r²SCAN gives V_O with 2 N substituted for 2 adjacent O near the amorphous SiO2/amorphous InGaZnO4 interface (model 2) (0.5 angstroms inside the InGaZnO4 (amorphous) from interface 1) (remark: one site in one model; includes a wider rearrangement of the stack; a lower structure may be missing; not checked against measurements) a passivation reaction energy (negative if exothermic) exchanging atoms with N2 molecules and O2 molecules (Fermi level at mid-gap of amorphous InGaZnO4) of 8.75 eV.
HISS gives an O vacancy next to 2 substitutional N on 2 neighboring O sites, near the interface of amorphous HfO2 on amorphous In2O3 (0.6 angstroms inside the In2O3 (amorphous) from interface 1) (remark: one site in one model; a lower structure may be missing; the defect moves or rebonds away from this site; an unsure charge correction; not checked against measurements) a passivation reaction energy (negative if exothermic) exchanging atoms with N2 molecules and O2 molecules (Fermi level at mid-gap of amorphous In2O3) of 5.17 eV.